Computed values

formula, system, functional, remark, segregation energy from a substitutional site in bulk Rh (negative if bound) [eV]
Al at the Σ3 (112)[1-10] symmetric tilt grain boundary in fcc Rh, "substituting on the most compressed Rh site, one solute atom per 0.71 nm²", r²SCAN, this method missed its lab check, 0.08